Calculated properties

Q: What does TASK give for a single O vacancy in the near-interface region of an amorphous Al2O3/(-201)-oriented β-Ga2O3 structure (5.0 Å into the amorphous Al2O3 from interface 1) (remark: one site in one model; shallow levels aren't counted; a lower structure may be missing)?
A: The stable charge across the gap of β-Ga2O3 is 2 e.

Task: estimate the r2SCAN result for interstitial H near the interface of amorphous SiO2 on β-Ga2O3(010) (0.6 Å into the amorphous SiO2 from interface 2, bonded to 1 O at charge +1, bonded to 1 Ga at charge -1) (remark: one site in one model; shallow levels aren't counted).
Answer: stable charge across the gap of β-Ga2O3 1 e